DFT results

the second transition state for cleavage of the Ti–O bond in the TiO2 cluster model Ti(OH)2F-OTi(OH)3 by HF2⁻ in water (3 further explicit waters, etchant at 1 mol/L, a path on which the metal first binds the new group; at this point: Ti-F forms) was studied in ωB97M-V/SMD//B3LYP-D4, where its Ti-O WBO (bond to leaving group) equals 0.92, its charge of the central Ti in Knizia's intrinsic atomic orbital scheme equals 1.56 e, its IAO charge q(O) of the leaving atom equals -0.76 e and its Wiberg bond order of the Ti–F bond being formed equals 0.04.
the first intermediate in the aqueous cleavage of the Ti-O bond of Ti(OH)3-OSi(OH)3 (a cluster model of a silicate of Ti) by F⁻ (3 further explicit waters, etchant at 1 mol/L, a path on which the metal first binds the new group; at this point: with the bond whole and a new group other than water on the metal) was studied in ωB97M-V/SMD//B3LYP-D4, where its Ti-O WBO (bond to leaving group) equals 0.78, its charge of the central Ti in Knizia's intrinsic atomic orbital scheme equals 1.49 e, its IAO charge q(O) of the leaving atom equals -0.95 e and its WBI of the newly formed Ti–F bond equals 0.69.
the second transition state in the aqueous cleavage of the Ti-O bond of Ti(OH)3-OTi(OH)3 (a cluster model of TiO2) by HO2⁻ (keeping its O-O bond) (3 further explicit waters, etchant at 1 mol/L, a path on which the metal first binds the new group; at this point: H transfer) was studied in ωB97M-V/SMD//B3LYP-D4, where its Ti-O WBO (bond to leaving group) equals 0.91, its charge of the central Ti in Knizia's intrinsic atomic orbital scheme equals 1.48 e and its IAO charge q(O) of the leaving atom equals -0.79 e.
the first intermediate in the aqueous cleavage of the Ti-O bond of Ti(OH)2F-OTi(OH)3 (a cluster model of TiO2) by H2O2 (keeping its O-O bond) (3 further explicit waters, etchant at 1 mol/L, a path on which the metal first binds the new group; at this point: with the bond whole and a new group other than water on the metal) was studied in ωB97M-V/SMD//B3LYP-D4, where its Ti-O WBO (bond to leaving group) equals 0.99, its charge of the central Ti in Knizia's intrinsic atomic orbital scheme equals 1.54 e and its IAO charge q(O) of the leaving atom equals -0.74 e.
the first transition state for Ti–O bond cleavage in TiF3-OTi(OH)3 (TiO2 cluster model) by HF in water (3 further explicit waters, etchant at 1 mol/L, a path on which the metal first binds the new group; at this point: Ti-F forms and 2 H transfers) was studied in ωB97M-V/SMD//B3LYP-D4, where its Ti-O WBO (bond to leaving group) equals 1, its charge of the central Ti in Knizia's intrinsic atomic orbital scheme equals 1.63 e, its IAO charge q(O) of the leaving atom equals -0.73 e and its Wiberg bond order of the Ti–F bond being formed equals 0.06.
the third intermediate in the aqueous cleavage of the Ti-O bond of Ti(OH)2F-OTi(OH)3 (a cluster model of TiO2) by H2O2 (keeping its O-O bond) (3 further explicit waters, etchant at 1 mol/L, a path on which the metal first binds the new group; at this point: with the bond whole and a new group other than water on the metal) was studied in ωB97M-V/SMD//B3LYP-D4, where its Ti-O WBO (bond to leaving group) equals 0.82, its charge of the central Ti in Knizia's intrinsic atomic orbital scheme equals 1.50 e and its IAO charge q(O) of the leaving atom equals -0.73 e.
the second intermediate in the cleavage of the Ti–O bond of the TiO2 cluster model Ti(OH)3-OTi(OH)3 by HF2⁻ in aqueous solution (3 further explicit waters, etchant at 1 mol/L, a path on which the metal first binds the new group; at this point: with the bond whole and a new group other than water on the metal) was studied in ωB97M-V/SMD//B3LYP-D4, where its Ti-O WBO (bond to leaving group) equals 0.64, its charge of the central Ti in Knizia's intrinsic atomic orbital scheme equals 1.44 e and its IAO charge q(O) of the leaving atom equals -0.79 e.
the second intermediate in the aqueous cleavage of the Ti-O bond of Ti(OH)3-OSi(OH)3 (a cluster model of a silicate of Ti) by H3PO4 (3 further explicit waters, etchant at 1 mol/L, a path on which the metal first binds the new group; at this point: with the bond whole and a new group other than water on the metal) was studied in ωB97M-V/SMD//B3LYP-D4, where its Ti-O WBO (bond to leaving group) equals 0.23, its charge of the central Ti in Knizia's intrinsic atomic orbital scheme equals 1.54 e and its IAO charge q(O) of the leaving atom equals -0.88 e.